| Crystal | Symmetry | System | Method | Result |
|---|---|---|---|---|
| MoWTe4 | P-6m2 | In substitutional on Mo, doped at 1 in 4, biaxially strained by -1.5% in the (0001) plane | DFT-LDA | calculated energy separation between the highest filled and lowest empty states 0.000 eV |
| Li4Mg2SiSn | Cmm2 | neutral missing Li atom (site 1 of 5), supercell of 32 atoms | PBE+D3(BJ) | calculated energy separation between the highest filled and lowest empty states 0.000 eV |
| matlockite (PbFCl) | - | In substitutional on Pb, 12.5% In doping, -1.5% biaxial strain in the (001) plane | PBE0@PBE | calculated energy separation between the highest filled and lowest empty states 1.974 eV; net spin magnetic moment per cell 1 Bohr magnetons; largest atomic spin magnetic moment 0.303 Bohr magnetons |
| Ga3In2As3Sb2 | P1 | Si substitutional on Sb (next to 1 Ga and 3 In), 1 out of 6 | DFT (PBEsol) | calculated energy separation between the highest filled and lowest empty states 0.000 eV |
| HgCdS2 | P3m1 | - | DFT-LDA | calculated energy separation between the highest filled and lowest empty states 0.061 eV |
| Ga2In2P3As | R3m | Ge substitutional on P (site 1 of 3), doped with 16.7% germanium | PBE+D3 | calculated energy separation between the highest filled and lowest empty states 0.000 eV |
| RuGe | Pm-3m | neutral Ru-on-Ge antisite, 32-atom cell | r2SCAN meta-GGA | calculated energy separation between the highest filled and lowest empty states 0.000 eV |
| CuAu-I ordered InGaAs2 | P-4m2 | under +1.5% of biaxial strain in the (001) plane | PBE+D3(BJ) | calculated energy separation between the highest filled and lowest empty states 0.000 eV |